Computed values

At the transition-state theory on ωB97M-V//r2SCAN+rVV10 level, dicarbonyl(methylcyclopentadienyl)(nitrosyl)molybdenum adsorbed on a full inhibitor layer of (dimethylamino)trimethylsilane (bound by SiMe3(NMe2) + H* → SiC3H9* + C2H7N; 2.7 per nm²), less one molecule per cell, on amorphous Al$_2$O$_3$ with 7.2 OH per 100 Å² of surface (1.11 nm² surface unit cell) (remark: not checked against measurements; one patch of a glass that a learned potential made; the slab has a lower form; with estimated vibrations) shows a Arrhenius activation energy of molecular desorption (250 °C) of 1.02 eV, a log10 of the rate constant of molecular desorption in s⁻¹ (150 °C) of 7.4, a log10 of the rate constant of molecular desorption in s⁻¹ (250 °C) of 9.8 and a log10 of the rate constant of molecular desorption in s⁻¹ (350 °C) of 11.3.

At the rev-vdW-DF2 level, the reaction MoCp2Cl* → MoCpCl* + (Cp)* on Mo(110) (remark: this method puts whole depositions too far uphill) shows a reaction energy (each species adsorbed separately) of -0.42 eV.

According to LAK on r2SCAN geometries, the P6₃mc phase of GaN with 1.39% of its gallium atoms replaced by tin (6.1×10²⁰ cm⁻³) (neutral dopants on a regular lattice, r2SCAN cell of the dopant-free crystal, SOC off) (remark: the same calculation in HSE06 missed its lab check) has a Fermi level above the valence band edge of 3.511 eV, a rise of the absorption edge of 0.932 eV, an optical effective mass of the electrons of 0.393 m_e and a unscreened plasma energy of 1.46 eV.

According to B2GP-PLYP-D3(BJ)//ωB97X-D3(BJ), the gas-phase electron-impact dissociative ionization TeI$_2$ + e⁻ → I⁺ + TeI + 2e⁻ (remark: not checked against measurements) has a thermochemical threshold energy at 0 K of 11.79 eV.

At the RPBE on rescaled r2SCAN geometries level, an interstitial P atom in TiAl [P4/mmm, #123] (most stable position, P coordination: 4 Ti + 2 Al, P source: P2(g)) (remark: not checked against measurements; run without spin, though r2SCAN would give the crystal moments) shows a solution energy (without zero-point energy) of 0.17 eV and a solution energy (with zero-point energy from r2SCAN) of 0.23 eV.

At the r2SCAN + T-matrix and Boltzmann transport level, Bi incorporated on the Al sublattice in wurtzite AlN (defect charge +2, conc. 1E20 cm-3, w/o free-carrier scattering, directional avg.) (remark: this method missed its lab check on dopants that give free carriers; the defect's scattering is probably a little low) shows a lattice thermal conductivity at 200 K of 129 W/(m K), a lattice thermal conductivity at 400 K of 88.7 W/(m K) and a lattice thermal conductivity at 600 K of 66.9 W/(m K).

At the DFT-PBEsol level, Co at the Σ5 (310)[001] symmetric tilt grain boundary in fcc Rh (one solute atom per 0.91 nm²) (remark: only its sign in r2SCAN was checked against measurements) shows a Rice-Wang change in the work of separation per solute atom (negative if embrittling) (solute at its most stable site on either fracture surface) of -0.02 eV.

According to hybrid DFT (HSE06), free-standing 1T-SnS$_2$ monolayer with an Sn interstitial inside the layer (remark: the same atoms are lower as another defect; not checked against measurements) has a binding energy of the free neutral atom to the sheet (positive if bound) of 0.96 eV.